IrCo$_{3}$Ni$_{2}$ in Amm2 was studied in DFT (LDA), where its density of electronic states g(E) within roughly 0.2 eV on either side of the Fermi level equals 1.231 states/eV per atom, its spin polarization near the Fermi level equals -31.12 % and its highest spin magnetic moment among all atomic sites equals 1.759 μ_B.